First-principles data

DFT (r2SCAN) predicts that Ag10Ru(PO4)4F (C2) has a formation enthalpy of -1.27 eV/atom.
DFT (r2SCAN) gives Ti24Ge5N21 (P-3m1) a formation enthalpy of -1.69 eV/atom.
DFT (r2SCAN) gives Ba4Nb3O12 (P63mc) a formation enthalpy of -3.04 eV/atom.
Measurements on Ca3N2 (hexagonal) find a formation enthalpy of -432 kJ/mol. DFT (r2SCAN) predicts that Ca3N2 (tricalcium dinitride) (C2/m) has a formation enthalpy of -0.92 eV/atom.
DFT (r2SCAN) predicts that LaAg2Cd8Tl (I41/amd) has a formation enthalpy of -0.17 eV/atom.
r2SCANh gives Bi12AuIn19O48 (P1) a formation enthalpy of -1.46 eV/atom.
DFT (r2SCAN) predicts that K3Y3AgMgGaSe3S6 (P1) has a formation enthalpy of -1.73 eV/atom.
hybrid DFT (HSE06) gives ZrGe7O16 (Immm) a formation enthalpy of -1.87 eV/atom.
DFT (r2SCAN) predicts that Zr5AgIn2 (Cmmm) has a formation enthalpy of -0.23 eV/atom.
Experimentally, SiC (3C, F-43m) has a formation enthalpy of -62.7 kJ/mol (298 K). DFT (r2SCAN) gives SiC (carborundum) (Aem2) a formation enthalpy of -0.12 eV/atom.
DFT (r2SCAN) gives Ba2GaSnTaON2 (P4/nmm) a formation enthalpy of -1.38 eV/atom.
DFT (r2SCAN) gives Ba8LaZn3Ta6O27 (P-31m) a formation enthalpy of -3.09 eV/atom.
DFT (r2SCAN) gives TbNi2P (Pnma) a formation enthalpy of -0.86 eV/atom.
DFT (r2SCAN) gives Hf16Nb17Ge15 (Cm) a formation enthalpy of -0.62 eV/atom.
r2SCAN+rVV10 gives Cd2RuCl6 (C2/m) a formation enthalpy of -1.15 eV/atom.
DFT (r2SCAN) predicts that YbMn2AsN (Cmcm) has a formation enthalpy of -0.92 eV/atom.